[r²SCAN] an As dangling bond (backed by one Al, one Ga and one In) near the interface of Al2O3 on As-terminated In0.5Ga0.5As(001), 1.1 Å into the In0.5Ga0.5As from interface 1, the upper As-terminated (001) face of In0.5Ga0.5As against Al2O3, total charge +1, reaction: As-H + H on an anion → bare As + H2 (remark: one path at one site in one model; the bonds that change differ from those named; not checked against measurements): initial-state energy relative to an isolated neutral dangling bond, gas-phase H2 and a hole at the valence-band maximum of In0.5Ga0.5As = -0.18 eV, transition-state energy relative to an isolated neutral dangling bond, gas-phase H2 and a hole at the valence-band maximum of In0.5Ga0.5As = 0.74 eV, final-state energy minus the summed energies of the lone neutral dangling bond, gas-phase H2 and a hole at the In0.5Ga0.5As valence band edge = -0.01 eV